Simulation summary

gaseous Ta(NtBu)(NH2)2⁺, cation of: diamido(tert-butylimido)tantalum by ωB97M-V//ωB97X-D3(BJ) -> spin multiplicity of the ground state 1